Simulation summary

Formula, Symmetry, Case, Functional, Remark, Result
the reaction CH2NCH2* → CH2N* + CH2* on Si-terminated tetragonal WSi2(112), -, -, rev-vdW-DF2, not checked against measurements; the surface itself rearranges, reaction energy with each species adsorbed separately -0.02 eV
Nb4AlC3, P63/mmc, r2SCAN structure, r2SCAN + Boltzmann transport with a constant mean free path, not checked against measurements, "Δρ⊥/ρ0 (orbital, averaged over three axes, Bλ = 100 T·nm) 1.7 %; Δρ⊥/ρ0 (orbital, averaged over three axes, Bλ = 1000 T·nm) 45 %; orbital magnetoresistance with field parallel to current (average of three axes, B times mean free path = 100 T nm) 0.78 %; orbital magnetoresistance with field parallel to current (average of three axes, B times mean free path = 1000 T nm) 9.9 %"
amorphous SiO2 with 4.1 OH per nm², -, "reaction O-H* + SiH(NMe2)3 → O-Si(NMe2)3* + H2 (SiH(NMe2)3 = tris(dimethylamino)silane), 1.45 nm² cell", r2SCAN+rVV10, one patch of a glass that a learned potential made; the slab has a lower form, lower limit of the transition-state imaginary frequency 54 cm-1
perovskite modification of SrZrO3, -, "(001) film at +3% biaxial strain, space group Pnma, pseudocubic axes a ≤ b, single domain at 0 K and fixed strain", DFT (LDA), not checked against measurements, lowest principal static dielectric constant 29.7; second-largest principal static dielectric constant 49.6; highest principal value of the static permittivity tensor 76.8
amorphous In-Ga-Zn-O (In:Ga:Zn = 2:1:1), -, "O atom (bonded to 3 In and 1 Zn; 3.67 Å from the defect) at interstitial H (charge +1; as a hydroxyl; nearest metals Zn at 2.5 Å, Ga at 2.5 Å, In at 2.6 Å, Ga at 2.7 Å and In at 2.8 Å)", HSE06 on r2SCAN geometries, such values missed their lab check; a learned potential made the glass, C_Q(¹⁷O) -1.95 MHz
reactant-complex minimum on the gas-phase potential energy surface for SiCl3(CH2CH2CH3) + HOSiH2OSiH2OH → SiCl2(CH2CH2CH3)(OSiH2OSiH2OH) + HCl, -, singlet; path: proton relay through the neighboring OH; second reactant: a molecular model of a pair of neighbouring silanols; surface modeled: silica, PBE0-D3(BJ)//ωB97X-D3(BJ), not checked against measurements, enthalpy at 298 K with respect to the infinitely separated reactants -26.6 kJ/mol
amorphous In-Ga-Zn-O (In:Ga:Zn = 3:1:2), -, "O atom (bonded to 2 In and 1 Ga; 3.01 Å from the defect) at an O vacancy (charge +2; the missing O was bonded to 3 In; nearest metals In at 2.1 Å, In at 2.2 Å, In at 2.6 Å, In at 2.7 Å and Zn at 3.6 Å)", DFT (r2SCAN), "not checked against measurements; a learned potential made the glass; without the cell's charged background, about 0.2 eV higher per unit of positive charge; with the core hole its sign may differ", "ΔEB(O 1s, initial state) with respect to the pristine-film O average -0.07 eV; defect-induced initial-state shift in the O 1s binding energy of the same atom 0.05 eV"
amorphous InGaZnO4, -, "O atom (bonded to 3 In; 3.21 Å from the defect) at an O vacancy holding one H (charge -1; as H on metal; the missing O was bonded to 1 In and 3 Ga; nearest metals Ga at 2.0 Å, Ga at 2.2 Å, Ga at 2.5 Å, In at 2.5 Å and In at 2.9 Å)", LAK on r2SCAN geometries, "such values missed their lab check; a learned potential made the glass; metals trap two of the electrons, and in HSE06 such forms are almost never as stable as charge +1", C_Q(¹⁷O) 5.48 MHz